Relaxed structures from a DFT study of the In vacancy at the In core of the 90° Shockley partial in InP (F-43m)

They can include metastable forms and reference structures, such as a clean host or a free molecule. Learned potentials proposed many of the starting structures, and made any amorphous part.

The defect in the dipole's cell (In287P288, charge -3), relaxed in r2SCAN:
575
Lattice="20.4103 -20.5032 0.021 22.9027 20.5032 -0.0398 0 0 16.707" pbc="T T T"
P 21.265 -17.525 0.018
P 16.285 -14.097 0.026
In 18.705 -13.248 0.018
P 11.414 -10.677 0.031
P 18.673 -10.68 0.014
In 13.838 -9.806 0.009
In 21.088 -9.83 0.005
P 21.129 -7.265 0.004
In 30.685 -6.451 0.001
In 8.95 -6.364 0.016
In 16.322 -6.396 0.002
P 37.677 -3.881 0.02
P 8.852 -3.815 0.002
In 4.006 -2.952 0.001
In 8.081 0.411 0.008
P 36.89 2.934 0.018
P 14.99 3.112 -0.01
In 39.302 3.838 0
In 17.363 3.916 -0.005
P 24.592 6.424 -0.015
P 31.884 6.352 0.028
P 17.435 6.458 -0.002
In 34.314 7.237 0.009
In 19.826 7.304 -0.011
In 27.019 7.267 -0.011
P 27.051 9.829 -0.009
P 19.839 9.854 -0.002
In 15.038 10.654 0.019
In 22.239 10.71 -0.011
In 29.474 10.687 0.003
P 29.442 13.248 -0.013
P 22.197 13.264 -0.007
In 17.381 14.079 0.001
In 24.605 14.124 -0.016
P 24.494 16.678 -0.02
In 19.635 17.516 -0.009
In 31.889 3.765 0.076
P 15.001 13.197 0.063
In 33.12 -3.052 0.192
In 14.521 0.602 0.224
P 33.811 -0.64 0.711
In 12.052 0.611 1.535
P 35.988 -0.516 1.938
In 12.669 -6.315 2.046
P 12.759 -3.736 1.955
P 29.968 -0.497 1.96
P 22.915 -0.421 2.044
In 25.368 0.445 1.966
P 25.699 2.993 2.045
P 11.424 3.056 2.042
In 28.166 3.813 2.046
In 6.749 3.907 2.036
In 9.056 7.295 2.039
P 22.927 20.076 2.022
P 17.645 -17.512 2.118
In 20.057 -16.663 2.103
P 19.922 -14.101 2.102
P 27.078 -14.048 2.074
In 15.03 -13.281 2.116
In 22.329 -13.254 2.089
P 15.033 -10.693 2.104
P 22.283 -10.69 2.09
P 29.447 -10.667 2.075
In 31.859 -9.886 2.08
In 10.214 -9.77 2.123
In 17.459 -9.829 2.103
In 24.682 -9.827 2.084
P 31.849 -7.353 2.073
P 17.507 -7.257 2.105
P 24.708 -7.268 2.081
P 10.228 -7.184 2.106
In 19.933 -6.404 2.093
In 27.109 -6.422 2.072
P 27.201 -3.865 2.055
P 5.238 -3.814 2.113
P 20.081 -3.84 2.094
In 22.507 -2.964 2.069
In 29.602 -3.039 2.052
In 36.511 -3.007 2.119
In 7.664 -2.917 2.136
In 15.273 -2.932 2.07
P 15.892 -0.442 2.131
In 4.806 0.423 2.133
In 18.259 0.434 2.107
In 40.91 0.437 2.071
P 4.395 2.972 2.086
P 18.495 2.992 2.081
In 35.569 3.681 2.111
In 20.888 3.867 2.076
In 13.783 3.957 2.059
P 35.51 6.297 2.086
P 20.997 6.424 2.08
P 28.24 6.386 2.068
P 13.841 6.489 2.084
In 30.68 7.232 2.12
In 16.243 7.285 2.089
In 23.401 7.289 2.077
P 16.245 9.827 2.102
P 23.435 9.846 2.081
P 30.703 9.816 2.093
In 18.633 10.694 2.088
In 25.848 10.705 2.081
P 18.584 13.243 2.092
P 25.817 13.263 2.08
In 20.975 14.108 2.081
In 28.234 14.133 2.081
P 20.852 16.658 2.076
In 23.243 17.525 2.061
In 34.226 -6.489 2.194
P 33.036 2.861 2.212
P 34.166 -3.961 2.314
P 7.255 -0.381 2.264
In 32.321 0.371 2.492
P 12.325 -0.429 3.89
In 28.798 0.424 4.01
In 37.228 0.4 4.048
P 30.636 -4.069 4.12
In 26.071 -2.985 4.142
In 11.632 -2.896 4.104
P 26.404 -0.436 4.116
P 39.716 -0.425 4.148
P 14.918 2.977 4.129
In 24.498 3.858 4.14
In 10.253 3.951 4.136
P 10.254 6.494 4.126
P 21.233 -17.522 4.204
In 23.633 -16.668 4.197
P 16.288 -14.103 4.199
P 23.506 -14.109 4.187
In 18.706 -13.253 4.191
In 25.897 -13.249 4.181
P 11.418 -10.69 4.203
P 18.676 -10.687 4.187
P 25.848 -10.694 4.176
In 28.244 -9.865 4.166
In 13.831 -9.78 4.186
In 21.09 -9.835 4.18
P 21.128 -7.271 4.177
P 28.241 -7.325 4.162
P 13.857 -7.194 4.167
In 30.657 -6.586 4.163
In 16.303 -6.369 4.192
In 23.534 -6.403 4.168
In 9.032 -6.243 4.2
P 37.7 -3.863 4.206
P 16.422 -3.802 4.203
P 23.663 -3.844 4.159
P 9.068 -3.639 4.203
In 3.951 -2.991 4.193
In 18.885 -2.963 4.18
P 3.551 -0.451 4.168
P 19.334 -0.427 4.24
In 1.149 0.427 4.173
In 14.712 0.403 4.216
In 21.765 0.443 4.168
P 29.349 2.942 4.16
P 22.074 2.995 4.158
P 36.883 2.96 4.19
P 7.867 3.123 4.153
In 17.303 3.843 4.164
In 39.306 3.833 4.163
P 31.878 6.34 4.228
P 17.403 6.402 4.176
P 24.611 6.422 4.156
In 34.314 7.221 4.174
In 12.649 7.3 4.171
In 19.796 7.27 4.168
In 27.036 7.278 4.155
P 12.643 9.837 4.166
P 19.821 9.825 4.174
P 27.079 9.848 4.162
In 15.049 10.643 4.197
In 22.219 10.691 4.17
In 29.504 10.73 4.174
P 15.025 13.177 4.235
P 22.172 13.244 4.172
P 29.51 13.31 4.164
In 17.389 14.094 4.186
In 24.577 14.101 4.166
P 24.446 16.652 4.158
In 19.654 17.536 4.165
In 31.864 3.751 4.295
In 32.935 -3.116 4.398
In 8.366 0.61 4.374
P 32.238 -0.627 4.981
In 10.83 0.599 5.667
P 30.18 -0.644 5.883
P 27.178 -3.894 6.236
In 29.581 -3.135 6.196
P 36.167 -0.45 6.197
In 40.891 0.437 6.242
In 25.316 0.461 6.233
P 11.429 3.045 6.187
P 25.676 3.005 6.242
In 20.877 3.849 6.244
In 13.812 3.867 6.232
In 28.128 3.85 6.224
P 13.834 6.423 6.239
In 9.057 7.284 6.228
In 23.399 7.272 6.244
P 25.803 13.242 6.25
In 28.219 14.109 6.248
P 22.913 20.077 6.246
P 17.622 -17.513 6.303
In 20.037 -16.664 6.299
P 19.91 -14.102 6.286
P 27.078 -14.066 6.279
In 22.319 -13.257 6.282
In 15.074 -13.234 6.289
P 15.049 -10.66 6.274
P 22.276 -10.693 6.273
P 29.446 -10.672 6.256
In 31.851 -9.866 6.278
In 10.217 -9.776 6.289
In 17.475 -9.82 6.275
In 24.675 -9.833 6.266
P 17.519 -7.255 6.269
P 24.698 -7.275 6.259
P 31.844 -7.33 6.277
P 10.227 -7.189 6.287
In 34.236 -6.498 6.337
In 19.942 -6.405 6.266
In 27.102 -6.447 6.254
In 12.662 -6.306 6.276
P 5.208 -3.846 6.274
P 20.084 -3.845 6.261
P 12.734 -3.722 6.285
In 22.507 -2.973 6.252
In 36.499 -2.992 6.284
In 7.62 -2.918 6.273
In 15.229 -2.913 6.311
P 7.005 -0.433 6.279
P 22.904 -0.43 6.264
In 4.636 0.412 6.295
In 18.09 0.438 6.318
P 4.383 2.975 6.267
P 18.471 2.983 6.257
In 35.658 3.825 6.294
In 6.755 3.881 6.288
P 20.991 6.41 6.253
P 28.229 6.412 6.252
P 35.559 6.396 6.27
In 16.224 7.265 6.265
In 30.67 7.254 6.295
P 16.237 9.812 6.285
P 23.43 9.831 6.254
P 30.699 9.831 6.269
In 18.626 10.681 6.263
In 25.844 10.685 6.251
P 18.582 13.23 6.27
In 20.969 14.107 6.262
P 20.844 16.658 6.258
In 23.234 17.526 6.253
P 34.181 -3.966 6.418
P 15.631 -0.374 6.449
P 33.223 2.938 6.383
In 33.79 0.43 6.724
P 10.519 -0.448 8.013
In 29.123 0.425 8.125
P 26.614 -0.429 8.231
In 28.267 -9.833 8.348
P 28.284 -7.281 8.344
P 13.881 -7.223 8.349
In 23.538 -6.398 8.349
P 30.737 -3.903 8.323
P 23.679 -3.835 8.339
In 26.09 -2.958 8.319
In 11.249 -2.897 8.267
P 39.757 -0.435 8.348
In 21.716 0.445 8.337
In 37.323 0.368 8.32
P 7.911 2.962 8.342
P 22.049 2.993 8.342
P 29.394 2.97 8.282
P 14.984 3.099 8.345
In 10.246 3.895 8.266
In 17.355 3.905 8.348
In 24.474 3.865 8.329
P 10.244 6.447 8.305
P 24.59 6.421 8.341
In 12.641 7.257 8.321
In 19.821 7.296 8.343
In 27.017 7.263 8.345
P 12.646 9.799 8.329
P 27.05 9.824 8.347
In 22.233 10.701 8.344
P 29.439 13.242 8.343
P 22.184 13.253 8.348
In 24.591 14.11 8.343
P 24.467 16.66 8.335
In 19.632 17.515 8.349
P 21.246 -17.521 8.384
In 23.653 -16.675 8.399
P 16.284 -14.097 8.384
P 23.518 -14.109 8.367
In 18.704 -13.248 8.379
In 25.904 -13.226 8.37
P 11.415 -10.678 8.385
P 18.672 -10.68 8.369
P 25.867 -10.669 8.354
In 13.836 -9.799 8.369
In 21.087 -9.829 8.363
P 21.128 -7.264 8.358
In 30.685 -6.452 8.357
In 8.946 -6.357 8.376
In 16.32 -6.395 8.362
P 37.674 -3.882 8.375
P 8.843 -3.812 8.379
P 16.461 -3.838 8.363
In 3.975 -2.971 8.379
In 18.904 -2.984 8.357
P 3.589 -0.435 8.44
P 19.302 -0.443 8.375
In 1.178 0.428 8.396
In 8.097 0.353 8.435
P 36.887 2.932 8.375
In 31.89 3.764 8.429
In 39.298 3.837 8.361
P 17.431 6.449 8.352
P 31.885 6.351 8.381
In 34.314 7.237 8.362
P 19.833 9.846 8.352
In 15.036 10.652 8.371
In 29.472 10.683 8.36
P 15 13.196 8.417
In 17.379 14.078 8.356
In 33.122 -3.054 8.546
In 14.477 0.592 8.576
P 33.813 -0.641 9.063
In 11.943 0.657 9.785
P 12.718 -3.69 10.316
P 29.971 -0.498 10.312
P 35.986 -0.519 10.295
In 25.369 0.444 10.321
P 27.091 -14.097 10.434
P 22.284 -10.692 10.447
P 29.451 -10.686 10.43
In 31.858 -9.893 10.434
In 24.682 -9.826 10.442
P 31.849 -7.359 10.427
P 24.709 -7.268 10.435
In 19.934 -6.407 10.448
In 27.11 -6.424 10.427
In 12.652 -6.279 10.402
P 27.204 -3.867 10.409
In 22.507 -2.966 10.424
In 29.604 -3.04 10.405
In 15.241 -2.938 10.43
P 22.917 -0.424 10.405
P 4.443 2.949 10.432
P 18.473 2.983 10.443
P 25.698 2.992 10.401
P 11.411 3.092 10.361
In 28.166 3.813 10.4
In 20.871 3.859 10.435
In 13.767 3.969 10.397
P 35.509 6.298 10.441
P 20.988 6.417 10.436
P 28.24 6.385 10.423
P 13.837 6.496 10.43
In 9.056 7.271 10.401
In 16.239 7.284 10.44
In 23.394 7.283 10.432
P 23.43 9.84 10.436
P 30.703 9.816 10.448
In 18.63 10.692 10.443
In 25.844 10.701 10.435
P 18.581 13.241 10.448
P 25.815 13.258 10.433
In 20.972 14.105 10.438
In 28.233 14.14 10.435
P 20.848 16.655 10.433
In 23.239 17.521 10.424
P 22.907 20.069 10.439
P 17.642 -17.513 10.479
In 20.055 -16.664 10.476
P 19.922 -14.102 10.462
In 15.028 -13.28 10.472
In 22.331 -13.256 10.458
P 15.032 -10.692 10.46
In 10.214 -9.767 10.475
In 17.458 -9.831 10.459
P 17.508 -7.26 10.461
P 10.224 -7.183 10.46
In 34.224 -6.492 10.549
P 5.236 -3.815 10.466
P 20.082 -3.844 10.451
In 36.511 -3.009 10.476
In 7.618 -2.774 10.465
P 15.794 -0.436 10.531
In 4.946 0.389 10.477
In 18.186 0.428 10.489
In 40.898 0.435 10.453
In 35.568 3.682 10.467
In 6.838 3.836 10.509
In 30.68 7.232 10.474
P 16.243 9.826 10.455
P 33.036 2.862 10.566
P 34.166 -3.963 10.669
P 7.391 -0.267 10.748
In 32.323 0.371 10.845
P 12.028 -0.354 12.259
In 28.802 0.424 12.362
In 37.221 0.4 12.408
In 10.114 3.864 12.433
In 23.681 -16.696 12.539
P 23.523 -14.126 12.539
In 18.706 -13.254 12.547
In 25.914 -13.258 12.525
P 18.676 -10.689 12.541
P 25.852 -10.7 12.527
In 28.248 -9.873 12.518
In 13.827 -9.772 12.536
In 21.09 -9.837 12.534
P 21.13 -7.274 12.53
P 28.243 -7.331 12.515
P 13.851 -7.184 12.513
In 30.657 -6.589 12.517
In 16.3 -6.37 12.546
In 23.535 -6.404 12.52
In 9.018 -6.231 12.545
P 30.636 -4.071 12.474
P 23.666 -3.846 12.511
P 9.014 -3.654 12.53
In 3.968 -2.966 12.544
In 18.878 -2.968 12.533
In 26.073 -2.986 12.495
In 11.525 -2.885 12.458
P 3.646 -0.426 12.536
P 26.41 -0.438 12.467
P 39.703 -0.429 12.521
In 1.232 0.43 12.543
In 21.752 0.441 12.519
P 7.9 2.735 12.501
P 29.351 2.942 12.513
P 14.872 2.98 12.483
P 22.068 2.991 12.512
P 36.881 2.961 12.546
In 17.274 3.833 12.521
In 39.304 3.832 12.522
In 24.494 3.857 12.494
P 10.247 6.429 12.479
P 17.39 6.395 12.53
P 24.608 6.42 12.51
In 34.313 7.223 12.528
In 12.626 7.276 12.518
In 19.786 7.265 12.523
In 27.033 7.277 12.509
P 12.637 9.819 12.519
P 19.819 9.822 12.528
P 27.076 9.846 12.516
In 15.04 10.633 12.549
In 22.218 10.692 12.524
In 29.499 10.73 12.528
P 22.179 13.246 12.526
P 29.506 13.306 12.514
In 17.386 14.089 12.541
In 24.585 14.109 12.519
P 24.463 16.66 12.513
In 19.654 17.533 12.523
P 21.264 -17.523 12.557
P 16.287 -14.104 12.553
P 11.416 -10.688 12.555
P 37.698 -3.867 12.562
P 16.414 -3.804 12.553
P 19.316 -0.432 12.59
In 14.524 0.421 12.57
In 31.864 3.752 12.648
P 31.878 6.341 12.582
P 15.022 13.169 12.589
In 32.936 -3.118 12.752
P 32.238 -0.628 13.335
P 30.18 -0.645 14.236
P 7.44 -0.255 14.393
In 11.037 0.628 14.359
In 29.581 -3.135 14.548
In 6.848 3.854 14.485
In 20.053 -16.668 14.641
P 19.916 -14.105 14.637
P 27.095 -14.084 14.619
In 22.328 -13.263 14.622
In 15.072 -13.234 14.64
P 15.049 -10.66 14.621
P 22.278 -10.697 14.624
P 29.453 -10.681 14.608
In 31.853 -9.868 14.629
In 10.216 -9.773 14.642
In 17.475 -9.822 14.627
In 24.676 -9.832 14.611
P 17.521 -7.258 14.618
P 24.698 -7.275 14.611
P 31.844 -7.333 14.63
P 10.222 -7.188 14.631
In 19.943 -6.408 14.617
In 27.103 -6.448 14.604
In 12.655 -6.301 14.622
P 27.178 -3.894 14.589
P 5.258 -3.802 14.619
P 20.087 -3.849 14.609
P 12.717 -3.711 14.611
In 22.51 -2.976 14.602
In 36.498 -2.994 14.638
In 7.652 -2.779 14.613
P 36.158 -0.452 14.553
P 22.913 -0.434 14.603
In 4.972 0.418 14.556
In 40.912 0.439 14.593
In 25.322 0.461 14.58
P 4.455 2.966 14.605
P 18.46 2.981 14.607
P 25.678 3.005 14.592
P 11.37 3.115 14.552
In 20.87 3.849 14.595
In 35.655 3.826 14.649
In 13.799 3.875 14.595
In 28.129 3.851 14.576
P 13.82 6.426 14.597
P 20.99 6.412 14.605
P 28.229 6.413 14.605
P 35.557 6.397 14.623
In 9.062 7.273 14.564
In 16.217 7.262 14.619
In 23.399 7.278 14.597
In 30.67 7.256 14.649
P 16.235 9.81 14.638
P 23.436 9.838 14.607
P 30.699 9.832 14.621
In 18.625 10.68 14.616
In 25.851 10.701 14.604
P 18.585 13.23 14.623
P 25.825 13.262 14.602
In 20.974 14.109 14.614
In 28.243 14.148 14.595
P 20.855 16.66 14.613
In 23.248 17.53 14.603
P 22.941 20.08 14.59
P 17.634 -17.511 14.654
In 34.235 -6.5 14.69
In 15.217 -2.912 14.657
In 18.054 0.438 14.652
P 33.221 2.938 14.737
P 34.18 -3.968 14.773
P 15.576 -0.363 14.76
In 33.784 0.431 15.08
In 29.123 0.425 16.477
In 11.278 -2.963 16.64
P 10.514 -0.494 16.558
P 26.614 -0.429 16.582
P 29.394 2.97 16.635
In 23.67 -16.679 16.694
P 23.524 -14.112 16.711
In 25.905 -13.219 16.686
P 25.867 -10.664 16.699
In 28.268 -9.83 16.691
P 28.284 -7.279 16.695
P 13.884 -7.231 16.687
In 23.538 -6.398 16.701
P 30.736 -3.902 16.677
P 16.465 -3.838 16.699
P 23.679 -3.835 16.691
In 18.909 -2.982 16.701
In 26.09 -2.958 16.671
P 3.717 -0.402 16.677
P 19.319 -0.443 16.685
P 39.757 -0.436 16.687
In 1.265 0.429 16.7
In 21.729 0.447 16.67
In 37.323 0.37 16.667
P 7.899 3 16.677
P 22.054 2.996 16.687
In 10.242 3.912 16.69
In 24.478 3.868 16.678
P 10.245 6.458 16.665
In 12.644 7.262 16.687
P 12.648 9.802 16.685
